Simulation summary

amorphous mixed oxide of indium, gallium and zinc in the atomic proportions 2:1:1, Ga atom (bonded to 5 O; 2.54 Å from the defect) at interstitial H (charge -1; as a hydroxyl; nearest metals In at 2.4 Å, Ga at 2.5 Å, In at 2.8 Å, In at 2.8 Å and In at 3.2 Å) | r2SCAN meta-GGA (remark: such values missed their lab check; a learned potential made the glass; it may ionize in a larger cell; metals trap two of the electrons, and in HSE06 such forms are almost never as stable as charge +1; includes a lasting rearrangement of the glass) | gallium-71 quadrupolar coupling C_Q -22.0 MHz | quadrupole asymmetry parameter η 0.44
Ru(0001), with a quarter layer of O in hcp hollows (2×2), band of the antisymmetric Ru-O stretch of O bonded to Al and three Ru (one mode per cell) at the reacting site after the step AlMe3 → AlMe2* + Me*, 1.0 nm² cell | r²SCAN+rVV10 (remark: not checked against measurements; the product may have lower forms) | integrated IR absorption intensity per cell, polarised along the surface normal 0.0 km/mol
Ir(cod)(Cp)* + O* → Ir(cyclo[CH2CH2CHCHCH2CHCHCH])(Cp)* + OH* on Ir(100), cod: 1,5-cyclooctadiene | r²SCAN+rVV10//rev-vdW-DF2 (remark: the same calculation in rev-vdW-DF2 missed its lab check) | Ea relative to separately adsorbed reactants 1.64 eV
InAl7N8 [Cm], Al-site Pd (PdAl), an ordered alloy, on the 2a site with 4 N neighbours at a mean 1.91 Å | DD-RSH-CAM | lowest stable charge state -3 e
a shorted capacitor of tetragonal (P4mm) PbZr0.5Ti0.5O3 (001) between SrO-ended SrVO3(001) electrodes, 17 cation planes thick, ending in (Zr,Ti)O2, ordered alloy, cubic perovskite SrVO3 strained to fit the film, abrupt single-domain model | LDA on r²SCAN+rVV10 geometries (remark: not checked against measurements; sensitive to spin; carriers spilled into the film in r2SCAN+rVV10, so barriers and fields reflect a pinned band edge, not the interface) | out-of-plane internal field E_int in the film (positive if parallel to the polarization) -4.9 MV/cm
Ag [Fm-3m], substitutional Bi on the Ag site at the 1/2⟨110⟩ edge dislocation, Burgers vector 1/2⟨110⟩, line along ⟨112⟩, glide plane (111), one defect per 9.9 Å of line | DFT (PBEsol) (remark: the same calculation in r2SCAN missed its lab check) | binding energy to the dislocation (positive = attractive) 0.37 eV
the aqueous oxidation of the Si-Si bond of Si(OH)F-Si on an edge of a ten-atom cage cut from silicon and capped with H, as on a (100) face (a cluster model of silicon) by H2SO5, 3 further explicit waters, etchant at 1 mol/L, its parts already together, multistep oxidation | ωB97M-V/C-PCM//B3LYP-D4 (remark: this method missed its lab check; a lower path may exist) | overall free-energy barrier ΔG‡ (25 °C, largest climb from the reactants or any earlier minimum) 91.5 kJ mol⁻¹ | log10 of the reaction rate per bond in 1/s from the Eyring equation at 25 °C with the preassociated etchant complex at 1 M -3.2
GaAs, As antisite on the Ga site adjacent to interstitial H (As_{Ga}–H_{i}), net spin 1 μB at charge 0 and 0 μB at charge -1 | r2SCAN meta-GGA (remark: one charge is never the lowest (negative U); such barriers missed their lab check, and real ones can be far lower) | classical electron trapping barrier from configuration-coordinate potential energy curves, defect charge 0 before capture 0.00 eV | Marcus barrier for conduction-band electron capture by the 0 charge state 0.00 eV | classical barrier for hole capture at charge state -1 (configuration-coordinate diagram) 2.14 eV | non-radiative hole-capture barrier by Marcus theory, starting from charge state -1 1.59 eV
HF + Si(NH2)3(OSi(OH)3) → Si(OH)(NH2)3 + SiF(OH)3 (in water), undissociated molecules at 1 mol/L in pure water, no explicit solvent | r²SCAN-D4/SMD//B3LYP-D4 (remark: checked against only a few measurements; the continuum hydrates HF too weakly) | Gibbs free energy of reaction at 25 °C -28.6 kJ mol⁻¹
HfZrO4 [Pc], O-site F adjacent to Hf-site Sc (FO–ScHf), an ordered alloy, in its lowest form at each charge | DD-r²SCAN (remark: not checked against measurements) | relaxation volume in charge state 0 0.3 Å³ | strain derivative of the formation energy in charge state 0 under tensile biaxial strain in the (001) plane 9 meV/% | ∂E_form/∂ε for [100] uniaxial loading with free lateral relaxation, tensile strain positive, charge 0 4 meV/%
amorphous mixed oxide of indium, gallium and zinc in the atomic proportions 2:1:2, O atom (bonded to 2 In and 1 Zn; 3.11 Å from the defect) at interstitial H (charge -1; as H on metal; nearest metals Zn at 1.6 Å, Ga at 2.9 Å, In at 3.0 Å, Zn at 3.0 Å and In at 3.5 Å) | r2SCAN meta-GGA (remark: not checked against measurements; a learned potential made the glass; usually not the lowest form at this charge; without the cell's charged background, about 0.2 eV higher per unit of positive charge; with the core hole its sign may differ) | initial-state chemical shift of the O 1s binding energy from its mean in the defect-free film -0.07 eV | initial-state O 1s core-level binding energy shift relative to the same atom in the defect-free structure -0.06 eV
pristine Mo(110), surface Mo atom (bonded to 10 Mo, and to N and Si of the adsorbate; 0.1 Å above the adsorbate-free surface's top heavy atom; one of 2 alike) beside intact adsorbed SiH2(NEt2)2, coverage 0.65 per nm² | RPBE ΔSCF on r²SCAN+rVV10 geometries (remark: its lab check passed, but had no case like this; at best metastable, as a reacted form is lower) | Mo 3d5/2 core-level binding energy relative to EF (calibrated against one experimental peak) 227.82 eV | Mo 3d5/2 binding energy shift relative to the substrate peak -0.08 eV